{"formula": "α-cristobalite SiO2(101) with 4.9 single silanols per nm²", "case": "reaction Si-O-H* + LaCp3 → Si-O-La(C5H5)2* + CpH (next cycle's ligand exchange; following O-H* + SiCl4 → O-SiCl3* + HCl and then O-SiCl3* + H2O → O-SiCl2(OH)* + HCl and then O-SiCl2(OH)* + H2O → O-SiCl(OH)2* + HCl and then O-SiCl(OH)2* + H2O → O-Si(OH)3* + HCl; the grafted Si is bonded to one O of the surface), 1.63 nm² cell", "xc": "transition-state theory on HSE06-D3(BJ)//r2SCAN+rVV10 with a ωB97M-V cluster correction", "remark": "r2SCAN+rVV10 missed its lab check on barriers; the products lie above the transition state", "base-10 log of the elementary-step rate constant, in s⁻¹, from the adsorbed initial state at 100 °C": 3.2, "base-10 log of the elementary-step rate constant, in s⁻¹, from the adsorbed initial state at 200 °C": 5.3, "base-10 log of the elementary-step rate constant, in s⁻¹, from the adsorbed initial state at 300 °C": 6.7, "base-10 log of the elementary-step rate constant, in s⁻¹, from the adsorbed initial state at 400 °C": 7.7}